Simulation summary

* hafnium germanate (HfGeO4) (No. 115), at 4 GPa: PBE (remark: doubtful) reciprocal of the direction-averaged inverse hole effective mass 1.647 m_0
* MgPb2S2Se (Imm2), +1.5% biaxial strain in the (100) plane, other dimensions held: PBE (remark: doubtful) reciprocal of the direction-averaged inverse hole effective mass 0.349 m_0